At the PET-MAD-S 1.6+D3(BJ) (machine-learned potential) level, Zr2PtS4Se2 (Cm, monoclinic) (remark: without LO-TO splitting) shows a highest-frequency Γ mode without LO–TO splitting of 345 1/cm.

At the PET-OMat-S (machine-learned potential) level, Li2CdSTe (P3m1, trigonal) (remark: without LO-TO splitting) shows a highest-frequency Γ mode without LO–TO splitting of 298 1/cm.